PET-OMat-S+D3(BJ) (machine-learned potential) gives Au2N2C2SO [Pm, no. 6] (biaxial ε∥ = +3%, (001) plane) (remark: without LO-TO splitting) a highest zone-center phonon of 2225 cm-1.
r2SCAN predicts that barium oxide [F-43m, no. 216] has a volume of 26.0 Å³/atom.
SCAN gives ordered Zr0.75Ti0.25CoSi [I4mm, no. 107] (remark: doubtful: it includes the strain energy of another functional's geometry) an energy of mixing from ZrCoSi and TiCoSi in the P4/nmm structure of 14.74 meV/atom.
LDA predicts that W2MoS3Se3 [Cm] (remark: doubtful) has an electron effective mass of 0.58 m_e.
CHGNet 0.3.0 (machine-learned potential) predicts that ordered Cu2ZnSiSe2.5S1.5 [P1, no. 1] (+2.25% [001]/[100] shear strain) has an energy relative to the unstrained cell of 0.306 meV/atom and a shear stress of 0.204 GPa.
PBEsol predicts that WVSi2C4 [P3m1, no. 156] has a density of states within about 0.2 eV of the Fermi level of 0.330 states/eV per atom, a shear modulus (Hill average) of 98.01 GPa, a Young's modulus (Hill average) of 257.5 GPa, an elastic constant C11 of 390.1 GPa, an elastic constant C12 of 137.5 GPa and an elastic constant C13 of 145.3 GPa.
r2SCAN+D3(BJ) gives BiSbSe3 [R3m, no. 160] (under an applied pressure of 3 GPa) a volume of 26.2 Å³/atom.
r2SCAN+SOC predicts that MoZrC2 [P63/mmc, no. 194] has a density of states within about 0.2 eV of the Fermi level of 0.033 states/eV per atom.
MACE-MPA-0 (machine-learned potential) gives WTa2SiC4 [P3m1, no. 156] (biaxial ε∥ = +1.6%, (0001) plane) an energy relative to the unstrained cell of 4.610 meV/atom and a mean in-plane stress, positive in tension of 3.656 GPa.
PBEsol gives AgScBaTeSe2 [Cmc21, no. 36] a hole mass (harmonic mean over directions) of 0.376 m_e, a shear modulus (Hill average) of 25.98 GPa, a Young's modulus (Hill average) of 66.02 GPa, a highest zone-centre vibration of the computed cell of 220.1 cm⁻¹, an energy of mixing from BaScAgSe3 and BaScAgTe3 in the Cmcm structure of 5.242 meV/atom and a Poisson's ratio (Hill average) of 0.270.
M05-2X gives RhAuO2 [P63/mmc, no. 194] a calculated smallest direct gap of 5.954 eV.
MS-B86bl gives CuRu4Nb3 [I4/mmm, no. 139] a density of states within about 0.2 eV of the Fermi level of 0.300 states/eV per atom.
HISS gives Ga2Mn2YC [P4/mmm, no. 123] (-2% [100] uniaxial strain) a calculated band gap of 0.00 eV.
PBEsol gives Ba2SrCaS4 [Cmmm] (remark: doubtful) an electron effective mass of 0.42 m_e.
revPBE0 predicts that In4P3Bi [P-43m, no. 215] has a volume of 28.7 Å³/atom.
r2SCAN predicts that LiMg5 [P-62m, no. 189] has a formation energy of -0.02 eV/atom.
r2SCAN predicts that WPt3 [Pmmm] has a formation energy of -0.24 eV/atom.
SevenNet-l3i5 (machine-learned potential) gives CoMn2 [P-3m1, no. 164] (remark: doubtful; without LO-TO splitting) a highest zone-center phonon of 310 cm-1.
PET-MAD-S 1.6 (machine-learned potential) gives Al3AgP2Te2 [P-4m2, no. 115] a volume of 25.2 Å³/atom.
PET-MAD-S 1.6+D3(BJ) (machine-learned potential) gives GaInTe3 [Cmc21, no. 36] (+4.5% [100] uniaxial strain) a volume of 32.1 Å³/atom.
PBEsol gives Sr2AuP [Fm-3m] (remark: doubtful) a static dielectric constant of 42.9.
r2SCAN predicts that GaZr2S4 [P2/m, no. 10] has a density of states within about 0.2 eV of the Fermi level of 0.343 states/eV per atom.
HSE06 gives PdPtAl2 [P4/mmm, no. 123] an elastic constant C13 of 168.6 GPa, an elastic constant C33 of 204.8 GPa, an elastic constant C44 of 87.24 GPa and a Poisson's ratio (Hill average) of 0.383.
BLYP predicts that Ga2PN [Cm, no. 8] (remark: doubtful: it includes the strain energy of another functional's geometry) has an energy of mixing from GaN and GaP in the P63mc structure of 242.0 meV/atom.
B3LYP+SOC gives ordered Mg0.5Hg0.5Te0.75Se0.25 [Fmm2, no. 42] a transverse speed of sound in a polycrystal of 1.659 km/s and an elastic Debye temperature of 170.4 K.
OFR2 predicts that Co5AlTa2 [C222, no. 21] (+1.2% [100] uniaxial strain) has a magnetic moment of 0.32 μB/atom.
WC predicts that SrCa2Br6 [P-62m, no. 189] has a volume of 27.3 Å³/atom.
HSE06 predicts that TiZr2S3Se3 [P3m1] has a calculated band gap of 0.93 eV.
HSE06 predicts that Sn3CeO8 [Pm-3m, no. 221] has a volume of 11.4 Å³/atom.
r2SCAN gives zinc-blende Sn0.5Ge0.5 (under an applied pressure of 2 GPa) a density of states within about 0.2 eV of the Fermi level of 0.009 states/eV per atom.
PET-OMAD-S+D3(BJ) (machine-learned potential) gives AgNaSe [F-43m, no. 216] (remark: without LO-TO splitting) a highest zone-center phonon of 222 cm-1.
PET-OMAD-S (machine-learned potential) predicts that AuPd2V [P4/mmm, no. 123] has a formation energy of -0.22 eV/atom.